Calculated properties

According to PBEsol, In$_{6}$Al$_{3}$GaP$_{2}$As$_{8}$ (#5) has a formation energy per atom of -0.27 eV/atom.
According to r2SCAN+SOC, As substituting for Si in Zr2Rh3Si (R-3m) (1 in 4) has an electronic density of states near the Fermi level (within about 0.4 eV) of 0.654 states/eV per atom.
At the HISS level, Ta$_{2}$Nb$_{2}$MoP$_{5}$ (#187) shows an electronic density of states near the Fermi level (within about 0.4 eV) of 0.226 states/eV per atom.
According to HSE06, a manganese atom occupying a platinum lattice site in pyrite PtN$_{2}$ (12.5% Mn) has a calculated largest gap near E$_{F}$ of 1.276 eV, a calculated ε(lowest unoccupied) − ε(highest occupied) of 1.276 eV, a net magnetic moment of the simulation cell (spin only) of 3 μB and a maximum atom-resolved spin moment of 3.229 μB.